Calculated properties

We ran DFT (r2SCAN) on alpha-V3S and found that its avg. on-site spring constant k of V is 186 N/m and its avg. on-site spring constant k of S is 228 N/m.

When Ga2Te3 in Imm2 is calculated with r2SCAN+rVV10, the avg. on-site spring constant k of Ga is 125 N/m and the avg. on-site spring constant k of Te is 106 N/m.

When CrSbS4 in C2/m is calculated with r2SCAN+rVV10, the avg. on-site spring constant k of Cr is 196 N/m, the avg. on-site spring constant k of Sb is 224 N/m and the avg. on-site spring constant k of S is 133 N/m.

We ran r2SCAN+rVV10 on Ca5GeBr12 in C2/m and found that its avg. on-site spring constant k of Ca is 85 N/m, its avg. on-site spring constant k of Ge is 61 N/m and its avg. on-site spring constant k of Br is 53 N/m.

We ran DFT (r2SCAN) on L12 MgAg3 and found that its avg. on-site spring constant k of Mg is 63 N/m and its avg. on-site spring constant k of Ag is 71 N/m.

We ran DFT (r2SCAN) on Ba2Nb2O7 in C2/m and found that its avg. on-site spring constant k of Ba is 101 N/m, its avg. on-site spring constant k of Nb is 735 N/m and its avg. on-site spring constant k of O is 211 N/m.

When Sc6Al2O in Fm-3m is calculated with DFT (r2SCAN), the avg. on-site spring constant k of Sc is 95 N/m, the avg. on-site spring constant k of Al is 82 N/m and the avg. on-site spring constant k of O is 137 N/m.

When CaAgTaS4 in Cmcm is calculated with r2SCAN+rVV10, the avg. on-site spring constant k of Ag is 45 N/m, the avg. on-site spring constant k of Ca is 83 N/m, the avg. on-site spring constant k of Ta is 424 N/m and the avg. on-site spring constant k of S is 139 N/m.

When Zr6AlTe2 in P-62m is calculated with DFT (r2SCAN), the avg. on-site spring constant k of Zr is 124 N/m, the avg. on-site spring constant k of Al is 168 N/m and the avg. on-site spring constant k of Te is 147 N/m.

We ran r2SCAN+rVV10 on PrOI in P4/nmm and found that its avg. on-site spring constant k of Pr is 198 N/m, its avg. on-site spring constant k of O is 162 N/m and its avg. on-site spring constant k of I is 49 N/m.

When CdAlSbTe in R3m is calculated with r2SCAN+rVV10, the avg. on-site spring constant k of Cd is 83 N/m, the avg. on-site spring constant k of Al is 124 N/m, the avg. on-site spring constant k of Sb is 136 N/m and the avg. on-site spring constant k of Te is 117 N/m.

We ran DFT (r2SCAN) on AuScSnS3 in Cmcm and found that its avg. on-site spring constant k of Au is 105 N/m, its avg. on-site spring constant k of Sc is 111 N/m, its avg. on-site spring constant k of Sn is 72 N/m and its avg. on-site spring constant k of S is 117 N/m.

We ran DFT (r2SCAN) on LaRhSi in P213 and found that its avg. on-site spring constant k of La is 68 N/m, its avg. on-site spring constant k of Rh is 156 N/m and its avg. on-site spring constant k of Si is 164 N/m.

We ran DFT (r2SCAN) on Cu4P3Se4 in P-1 and found that its avg. on-site spring constant k of Cu is 72 N/m, its avg. on-site spring constant k of P is 227 N/m and its avg. on-site spring constant k of Se is 128 N/m.

We ran r2SCAN+rVV10 on TlF in Pbcm and found that its avg. on-site spring constant k of Tl is 57 N/m and its avg. on-site spring constant k of F is 40 N/m.

We ran r2SCAN+U on ErCrTeO6 in P-31c and found that its avg. on-site spring constant k of Er is 191 N/m, its avg. on-site spring constant k of Cr is 404 N/m, its avg. on-site spring constant k of Te is 755 N/m and its avg. on-site spring constant k of O is 241 N/m.